Crystal & Space group & Case & Theory & Result & measured \\
\hline
MnRh & Pm-3m & -2% biaxial strain in the (001) plane & revPBE & density of states within about 0.2 eV of the Fermi level 0.826 states/eV per atom; spin polarisation near the Fermi level 79.91 %; largest spin moment on one atom 3.433 μB; energy relative to the unstrained cell 8.538 meV/atom; mean in-plane stress, positive in tension -4.622 GPa & unstrained MnRh (tetragonal CuAu (L1_0) type, P4/mmm): ordered moment = 2.3 μB (for Mn, 77 K, neutron diffraction) \\
InZnAu$_2$ & No. 187 & P = 0.5 GPa & LDA & density of states within about 0.4 eV of the Fermi level 0.333 states/eV per atom & - \\